The reaction Si-H* + AlMe2(OiPr) → Si-AlMe(OiPr)* + CH4 (ligand exchange on a hydrogen-ended surface) on H/Si(111) at a coverage of one H on each first-layer Si (1.15 nm² supercell) was studied in HSE06-D3(BJ)//r2SCAN+rVV10 with a ωB97M-V cluster correction (remark: not checked against measurements), where its activation barrier (from the adsorbed state) equals 1.49 eV, its transition-state energy (relative to the separated reactants) equals 0.91 eV, its reverse barrier (from the adsorbed products) equals 1.79 eV and its overall barrier (largest rise from any state to a later one, desorption included) equals 1.49 eV. The etch step (*O)SiF3 + HF(g) → *OH + SiF4(g) (HF breaking the last Si-O back bond; once the site has reacted with 2 HF) on silanol-terminated alpha-cristobalite SiO₂ (101) surface, 4.9 OH nm⁻², all single silanols (1.63 nm² surface cell) was studied in ωB97M-V//r2SCAN+rVV10 with a CCSD(T) cluster correction (remark: r2SCAN+rVV10 missed its lab check on barriers), where its activation barrier (from the adsorbed state) equals 1.44 eV, its transition-state energy (relative to the separated reactants) equals 0.84 eV and its reverse barrier (from the adsorbed products) equals 1.17 eV. The etch step F2(g) → F (on a further Si) + F (on the site's own Si and its neighbour Ge), with the surface's Si-Ge parted (the first reaction of F2 near the Si-Si back bond of (*Ge)(*GeF)(*Si)SiF) on Si₀.₅Ge₀.₅(100)-2×1 with one F saturating the dangling bond of each dimer atom (at a site with one Si that starts bonded to F at 1.59, Si at 2.35, Ge at 2.39 and Ge at 2.47 Å, 1.22 nm² cell) was studied in rev-vdW-DF2//r2SCAN+rVV10 (remark: r2SCAN+rVV10 missed its lab check on barriers; another bond may react more easily; one random arrangement of the alloy; the saddle may be that of another motion), where its activation barrier (from the adsorbed state) equals 0.06 eV, its transition-state energy (relative to the separated reactants) equals -0.10 eV, its reverse barrier equals 6.42 eV and its overall barrier (largest rise from any state to a later one) equals 0.06 eV.